First-principles data

* YCuSb2 (space group P4/nmm): r2SCAN magnetization M 0.00 μB per atom
* BNi$_{6}$Si$_{2}$ (space group P$\bar{6}$2m): r2SCAN shear modulus of elasticity 87 GPa, modulus of elasticity 233 GPa
* Al$_{2}$Ca$_{3}$N$_{4}$ (space group C2/c): G0W0@r2SCAN calculated direct bandgap E$_{g}$,dir (G0W0 with SOC) 4.43 eV, calculated energy difference between the lowest direct and fundamental quasiparticle gaps (G₀W₀ including spin–orbit coupling) 0.00 eV
* Ge$_{3}$Mg$_{2}$O$_{8}$ (space group C2/m): derived from AMSET without the carriers' screening of phonons (r2SCAN's bands fitted to HSE06's, with spin-orbit coupling), and from the phonons' Boltzmann equation (r2SCAN) ZT_max (n-type, T = 900 K, κ$_{ph}$ scaled from 300 K) 0.0301
* Cd$_{4}$Se$_{5}$Zn (space group R3m): r2SCAN maximum directional lattice thermal conductivity at room temperature from the Boltzmann transport equation with r2SCAN 4.42 W/m·K
* HgTe$_{4}$Y$_{5}$ (space group I4/m): r2SCAN+rVV10 magnetization M 0.00 μB per atom
* luzonite AlAs$_{4}$Ga$_{3}$ (space group P$\bar{4}$3m): r2SCAN+rVV10 E$_{form}$ -0.48 eV/atom
* L10 AuPd (space group P4/mmm): r2SCAN magnetization M 0.00 μB per atom